Simulation summary

amorphous InGaZnO4 of low density (4.75 g/cm³), O atom (bonded to 2 In, 1 Ga and 1 Zn; 1.92 Å from the defect) at interstitial H (charge +1; as a hydroxyl; nearest metals Zn at 2.3 Å, Zn at 2.4 Å, In at 2.6 Å, Zn at 2.7 Å and Ga at 2.9 Å) by HSE06 on r2SCAN geometries (remark: such values missed their lab check; a learned potential made the glass) → C_Q(¹⁷O) 3.46 MHz